a mean-field microkinetic model on RPBE//rev-vdW-DF2 (worse than guessing on published processes) predicts that thermal ALD of NiSi2 on Si-terminated NiSi2(111) from Ni(CH2CHCH2)Cp, then SiCl4, then H2 (doses: 10 Pa for 2 s then 100 Pa for 10 s then 100 Pa for 10 s, with 5 s purges) (remark: this model missed its lab check; growth from the precursor alone may be false; the model has no sink for the precursor's carbon, so any that stays limits growth; saturation is unsure, as dense layers rebuild the surface; no growth of NiSi2, with solid C favoured; that may be false, as this functional puts deposition too far uphill) has a net per-cycle Ni growth at 300 °C of 0.013 atoms/nm². a mean-field microkinetic model on r2SCAN+rVV10//rev-vdW-DF2 (worse than guessing on published processes) predicts that thermal ALD of Ni on Ni(111) from Ni(dmap)2, then AlH3(N(CH3)3) (doses: 10 Pa for 2 s then 100 Pa for 10 s, with 5 s purges, dmap: 1-dimethylamino-2-propoxide) (remark: this model missed its lab check; the model has no sink for the precursor's carbon, so any that stays limits growth; the cycles deposit an excess of the co-reactant's metal, with solid Al2O3 favoured; the co-reactant alone keeps depositing its own metal) has a net per-cycle Ni growth at 200 °C of 0.022 atoms/nm². a mean-field microkinetic model on optB88-vdW//rev-vdW-DF2 (worse than guessing on published processes) predicts that thermal ALD of NiAl on Al/Ni-terminated NiAl(110) from Ni(CO)4, then AlI3, then H2 (doses: 10 Pa for 2 s then 100 Pa for 10 s then 100 Pa for 10 s, with 5 s purges) (remark: this model missed its lab check; growth from the precursor alone may be false; the model has no sink for the precursor's carbon, so any that stays limits growth; unlimited, CVD-like growth from an endless supply of gas, off the film's composition, with solid C favoured) has a net per-cycle Ni growth at 100 °C of 19 atoms/nm², a net per-cycle Ni growth at 200 °C of 8400 atoms/nm², a net per-cycle Al growth at 300 °C of 3.4 atoms/nm² and a net per-cycle Ni growth at 300 °C of 170000 atoms/nm². a mean-field microkinetic model on r2SCAN+rVV10//rev-vdW-DF2 (worse than guessing on published processes) predicts that thermal ALD of NiSi on Ni/Si-terminated NiSi(010) (axes b < a < c) from Ni(EtCp)2, then SiH4, then H2 (doses: 10 Pa for 2 s then 100 Pa for 10 s then 100 Pa for 10 s, with 5 s purges) (remark: this model missed its lab check; growth from the precursor alone may be false; the model has no sink for the precursor's carbon, so any that stays limits growth; no growth of NiSi; that may be false, as this functional puts deposition too far uphill) has a net per-cycle Ni growth at 100 °C of 0.00 atoms/nm² and a net per-cycle Si growth at 100 °C of 0.00 atoms/nm².